Formula & Symmetry & System & Theory & Remark & per-atom excess energy E$_{exc}$ vs. bulk (0 K) [eV/atom] & Excess energy per unit nominal surface area at 0 K [J m⁻²] \\
\hline
hexagonal Os & P6$_{3}$/mmc & isolated [10$\bar{1}$0] wire in vacuum, 1.65 nm in diameter,, periodic cell containing 72 atoms & RPBE on rescaled r2SCAN geometries & not checked against measurements & 0.750 & 3.46 \\